DFT results

crystal, case, functional, remark, "ΔEB(O 1s, initial state) with respect to the pristine-film O average [eV]", initial-state O 1s core-level binding energy shift relative to the same atom in the defect-free structure [eV]
a-Ga-Zn-O (cation ratio Ga:Zn = 1:1), "O atom (of a hydroxyl; neighbours Ga at 1.89 Å (which has 4 O), Zn at 2.01 Å (4 O), Zn at 2.25 Å (4 O); H at 1.011 Å; 1.01 Å from the defect) at interstitial H (charge +1; as a hydroxyl; nearest metals Ga at 2.3 Å, Zn at 2.4 Å, Zn at 2.5 Å, Ga at 2.7 Å and Ga at 2.8 Å)", r2SCAN meta-GGA, "not checked against measurements; a learned potential made the glass; without the cell's charged background, about 0.2 eV higher per unit of positive charge; with the core hole its sign may differ", 1.03, 1.40
a-In-Ga-O (cation ratio In:Ga = 2:1), "O atom (bonded to 2 In and 1 Ga; 3.17 Å from the defect) at an O vacancy with one H 2.6 Å away (charge -1; as H on metal; the missing O was bonded to 2 In and 1 Ga; the metals nearest to the vacant site are In at 1.4 Å, In at 1.9 Å, Ga at 2.2 Å, In at 3.4 Å and In at 3.4 Å)", r2SCAN meta-GGA, "not checked against measurements; a learned potential made the glass; metals trap two of the electrons, and in HSE06 such forms are almost never as stable as charge +1; without the cell's charged background, about 0.2 eV higher per unit of positive charge; with the core hole its sign may differ", -0.51, -0.15
melt-quenched amorphous InGaZnO4 (quench rate 3 K/ps), "O atom (bonded to 1 In, 1 Ga and 1 Zn; 3.67 Å from the defect) at an O vacancy with one H 2.3 Å away (charge -1; as H on metal; the missing O was bonded to 2 In and 1 Ga; the metals nearest to the vacant site are Ga at 1.4 Å, In at 1.8 Å, In at 2.2 Å, Ga at 3.3 Å and Zn at 3.5 Å)", r2SCAN meta-GGA, "not checked against measurements; a learned potential made the glass; metals trap two of the electrons, and in HSE06 such forms are almost never as stable as charge +1; without the cell's charged background, about 0.2 eV higher per unit of positive charge; with the core hole its sign may differ", -0.22, 0.02
a-In-Zn-O (cation ratio In:Zn = 2:1), "O atom (neighbours Zn at 2.04 Å (which has 4 O), In at 2.17 Å (5 O), In at 2.18 Å (5 O), In at 2.50 Å (5 O); 2.21 Å from the defect) at an O vacancy (charge +2; the missing O was bonded to 3 In and 1 Zn; nearest metals Zn at 2.1 Å, In at 2.4 Å, In at 2.5 Å, In at 3.0 Å and Zn at 3.7 Å)", r2SCAN meta-GGA, "not checked against measurements; a learned potential made the glass; includes a lasting rearrangement of the glass; without the cell's charged background, about 0.2 eV higher per unit of positive charge; with the core hole its sign may differ", 0.41, 0.55
amorphous In-Ga-Zn-O (In:Ga:Zn = 1:4:1), "O atom (bonded to 1 In, 1 Ga and 1 Zn; 2.42 Å from the defect) at interstitial H (charge +1; as a hydroxyl; nearest metals Ga at 2.3 Å, In at 2.8 Å, Ga at 3.0 Å, Zn at 3.1 Å and Ga at 3.2 Å)", r2SCAN meta-GGA, "not checked against measurements; a learned potential made the glass; includes a lasting rearrangement of the glass; without the cell's charged background, about 0.2 eV higher per unit of positive charge; with the core hole its sign may differ", -0.64, 0.14
amorphous In-Ga-Zn-O (In:Ga:Zn = 1:2:1), "O atom (bonded to 1 In and 3 Ga; to 2 Ga without the defect; 2.67 Å from the defect) at interstitial H (charge -1; as H on metal; nearest metals Ga at 1.6 Å, Ga at 2.7 Å, Ga at 2.9 Å, Zn at 3.2 Å and Zn at 3.4 Å)", r2SCAN meta-GGA, "not checked against measurements; a learned potential made the glass; usually not the lowest form at this charge; without the cell's charged background, about 0.2 eV higher per unit of positive charge; with the core hole its sign may differ", 0.12, -0.10
a-In-Zn-O (cation ratio In:Zn = 1:2), "O atom (bonded to 2 In and 2 Zn; to 1 In and 3 Zn without the defect; 1.95 Å from the defect) at an O vacancy holding one H (charge -1; as H on metal; the missing O was bonded to 3 In and 2 Zn; nearest metals In at 1.8 Å, Zn at 2.1 Å, In at 2.3 Å, In at 2.8 Å and Zn at 2.9 Å)", r2SCAN meta-GGA, "not checked against measurements; a learned potential made the glass; it may ionize in a larger cell; metals trap two of the electrons, and in HSE06 such forms are almost never as stable as charge +1; without the cell's charged background, about 0.2 eV higher per unit of positive charge; with the core hole its sign may differ", 0.46, 0.00
a-Ga-Zn-O (cation ratio Ga:Zn = 5:1), "O atom (bonded to 2 Ga and 2 Zn; 2.63 Å from the defect) at an O vacancy with one H 2.4 Å away (charge -1; as H on metal; the missing O was bonded to 2 Ga and 1 Zn; the metals nearest to the vacant site are Ga at 1.5 Å, Zn at 1.7 Å, Ga at 2.1 Å, Ga at 2.6 Å and Ga at 2.9 Å)", r2SCAN meta-GGA, "not checked against measurements; a learned potential made the glass; metals trap two of the electrons; without the cell's charged background, about 0.2 eV higher per unit of positive charge; with the core hole its sign may differ", -0.31, 0.29
a-In-Ga-O (cation ratio In:Ga = 1:5), "O atom (bonded to 1 In and 2 Ga; 3.19 Å from the defect) at an O vacancy (charge 0; the missing O was bonded to 1 In and 2 Ga; nearest metals Ga at 1.6 Å, Ga at 2.1 Å, In at 2.2 Å, Ga at 3.0 Å and Ga at 3.3 Å)", r2SCAN meta-GGA, not checked against measurements; a learned potential made the glass; with the core hole its sign may differ, -0.50, -0.32
amorphous Ga-Zn oxide (Ga:Zn = 2:1), "O atom (bonded to 2 Ga and 1 Zn; 3.61 Å from the defect) at an O vacancy with one H 2.3 Å away (charge -1; as H on metal; the missing O was bonded to 2 Ga and 1 Zn; the metals nearest to the vacant site are Zn at 1.2 Å, Ga at 1.7 Å, Ga at 2.5 Å, Ga at 3.0 Å and Ga at 3.1 Å)", r2SCAN meta-GGA, "not checked against measurements; a learned potential made the glass; metals trap two of the electrons; without the cell's charged background, about 0.2 eV higher per unit of positive charge; with the core hole its sign may differ", -0.33, -0.13
a-In-Ga-O (cation ratio In:Ga = 3:1), "O atom (neighbours Ga at 1.86 Å (which has 3 O), In at 2.06 Å (5 O), In at 2.21 Å (5 O); 2.45 Å from the defect) at an O vacancy holding one H (charge -1; as H on metal; the missing O was bonded to 2 In and 2 Ga; nearest metals Ga at 1.8 Å, In at 2.3 Å, In at 2.6 Å, Ga at 3.4 Å and Ga at 3.5 Å)", r2SCAN meta-GGA, "not checked against measurements; a learned potential made the glass; the structure isn't a minimum in HSE06; it may ionize in a larger cell; metals trap two of the electrons, and in HSE06 such forms are almost never as stable as charge +1; includes a lasting rearrangement of the glass; without the cell's charged background, about 0.2 eV higher per unit of positive charge; with the core hole its sign may differ", 0.04, 0.35
amorphous In-Ga-Zn-O (In:Ga:Zn = 4:2:3), "O atom (bonded to 2 In, 1 Ga and 1 Zn; 3.02 Å from the defect) at an O vacancy holding one H (charge -1; as H on metal; the missing O was bonded to 1 In, 1 Ga and 1 Zn; nearest metals Ga at 1.8 Å, Zn at 2.5 Å, In at 2.6 Å, Zn at 3.0 Å and In at 3.5 Å)", r2SCAN meta-GGA, "not checked against measurements; a learned potential made the glass; it may ionize in a larger cell; metals trap two of the electrons, and in HSE06 such forms are almost never as stable as charge +1; without the cell's charged background, about 0.2 eV higher per unit of positive charge; with the core hole its sign may differ", 0.35, 0.15
amorphous In-Ga-Zn-O (In:Ga:Zn = 2:3:1), "O atom (bonded to 2 In, 1 Ga and 1 Zn; 3.67 Å from the defect) at interstitial H (charge -1; as a hydroxyl; nearest metals Ga at 2.3 Å, Zn at 2.5 Å, In at 2.6 Å, Ga at 3.1 Å and In at 3.1 Å)", r2SCAN meta-GGA, "not checked against measurements; a learned potential made the glass; metals trap two of the electrons, and in HSE06 such forms are almost never as stable as charge +1; includes a lasting rearrangement of the glass; without the cell's charged background, about 0.2 eV higher per unit of positive charge; with the core hole its sign may differ", 0.40, -0.01
a-In-Zn-O (cation ratio In:Zn = 1:5), "O atom (bonded to 4 Zn; 3.19 Å from the defect) at an O vacancy (charge +2; the missing O was bonded to 4 Zn; nearest metals Zn at 2.2 Å, Zn at 2.2 Å, Zn at 2.3 Å, Zn at 2.6 Å and In at 2.9 Å)", r2SCAN meta-GGA, "not checked against measurements; a learned potential made the glass; without the cell's charged background, about 0.2 eV higher per unit of positive charge; with the core hole its sign may differ", 0.45, 0.17
amorphous In-Ga-Zn oxide (In:Ga:Zn = 5:1:3), "O atom (bonded to 1 In, 1 Ga and 1 Zn; 2.66 Å from the defect) at interstitial H (charge -1; as H on metal; nearest metals Zn at 1.7 Å, In at 1.9 Å, Zn at 2.5 Å, Ga at 2.9 Å and In at 3.2 Å)", r2SCAN meta-GGA, "not checked against measurements; a learned potential made the glass; usually not the lowest form at this charge; without the cell's charged background, about 0.2 eV higher per unit of positive charge; with the core hole its sign may differ", 0.25, -0.09
glassy Ga2O3, "O atom (bonded to 3 Ga; 3.09 Å from the defect) at interstitial H (charge -1; as a hydroxyl; nearest metals Ga at 2.4 Å, Ga at 2.4 Å, Ga at 2.5 Å, Ga at 3.0 Å and Ga at 3.2 Å)", r2SCAN meta-GGA, "not checked against measurements; a learned potential made the glass; metals trap two of the electrons; without the cell's charged background, about 0.2 eV higher per unit of positive charge; with the core hole its sign may differ", -0.15, 0.26